Calculated properties

Task: estimate the r2SCAN+rVV10 result for Rb2LaScS4 (P2/m).
Answer: ΔE(VB1–VB2) 0.01 eV

Q: What does r2SCAN+rVV10 give for Ba1 S4 Ti1 Tl2 (Pmn2_1, no. 31)?
A: The formation energy is -1.31 eV atom⁻¹.

Task: estimate the r2SCAN shifted to the HSE06 gap result for C3 Mn1 N3 Rb1 (P2_1/c, no. 14).
Answer: refractive index at 589 nm in a direction 7° from the a axis 2.10, real part of the refractive index for E ∥ b at 589 nm 2.15 and index of refraction at 589 nm almost perpendicular to the ab-plane 2.28

Q: What does DFT (r2SCAN) give for Cs1 Ga1 O10 P2 U1 (P-1, no. 2)?
A: The occupation n_5p per Cs atom is 6.0, the centre of gravity of the occupied Cs 5p states with respect to the top of the valence band is -5.81 eV, the occupation n_4s per Ga atom is 0.5, the centre of gravity of the occupied Ga 4s states with respect to the top of the valence band is -7.70 eV, the occupation n_4p per Ga atom is 0.8 and the centre of gravity of the occupied Ga 4p states with respect to the top of the valence band is -5.00 eV.

Task: estimate the DFT (r2SCAN) result for La(H2PO2)3 (P-1).
Answer: hole effective mass mh* at 21° from the b* axis 2.1 m_e, hole mass along an axis tilted 7° from [101] 3.1 m_e and hole mass along an axis tilted 12° from [11−1] 8.1 m_e

Q: What does DFT (r2SCAN) give for Al18 Mg3 Mo2 (Fd-3m, no. 227)?
A: The modulus of rigidity is 63.9 GPa, the E-modulus is 158 GPa, the ν is 0.23, the density is 3.23 g/cm3, the bulk modulus under hydrostatic loading is 98.2 GPa and the universal anisotropy index A^U is 0.05.

Q: What does DFT (r2SCAN) give for CaLa4Al2 (R-3m)?
A: The reflectivity at 450 nm is 60 %, the reflectivity at 550 nm is 60 %, the reflectivity at 633 nm is 60 % and the reflectivity at 650 nm is 59 %.

Q: What does DFT (r2SCAN) give for Ag1 Au5 Sr6 (Cmmm, no. 65)?
A: The unscreened Drude plasma energy is 5.46 eV, the minimum principal-axis bare plasma energy ħω_p,min is 5.39 eV, the lowest plasmon energy ħω_pl is 9.86 eV, the −ε1/ε2 at 633 nm is 0.46, the percentage of solar radiation absorbed by an opaque slab is 38 % and the visible light transmittance of a 10 nm film is 55 %.

Q: What does DFT (r2SCAN) give for Sc2Fe (P-1)?
A: The formation energy is 0.03 eV atom⁻¹.

Task: estimate the DFT (r2SCAN) result for RuPd4 (I4/m).
Answer: average QTAIM atomic volume of Ru 14.6 Å³ and average QTAIM atomic volume of Pd 14.9 Å³

Q: What does DFT (r2SCAN) give for Mo1 Ni3 P2 (Pmc2_1, no. 26)?
A: The reflectivity at 450 nm is 49 %, the reflectivity at 550 nm is 49 %, the reflectivity at 633 nm is 51 % and the reflectivity at 650 nm is 51 %.

Q: What does DFT (r2SCAN) give for Al1 Au2 Cu6 (C2/m, no. 12)?
A: The mean imaginary part of the interband dielectric function from 800 to 2500 nm is 32.